Calculated properties

compound & space group & theory & remark & result \\
\hline
Y2Rh2Zn3 & C2/m & r2SCAN meta-GGA & - & theoretical band gap 0.0 eV \\
CePm$_2$SmN$_4$ & P2/m & HSE06 hybrid DFT & 4f moments left out & sizes of the largest moments within atomic spheres (Ce) 0.71 μB \\